Within r²SCAN, CsPbBrCl2 in P4/mmm is found to have an atomic volume of 38 A^3/atom.
Sr$_{4}$HfTiNb$_{2}$O$_{12}$ in I4/mmm was studied in r²SCAN (remark: doubtful: it includes the strain energy of another functional's geometry), where its formation enthalpy equals -3.3 eV per atom.
Within GGA-PBEsol, In$_{2}$BAs$_{3}$ in P3m1 is found to have a density of electronic states g(E) within roughly 0.2 eV on either side of the Fermi level of 0.068 states/eV per atom.
Within rev-vdW-DF2, a neutral Cu interstitial defect (Cu$_\text{i}$) in rucklidgeite (PbBi$_{2}$Te$_{4}$) (28-atom cell, from the pure elements) is found to have a formation enthalpy of 0.9 eV.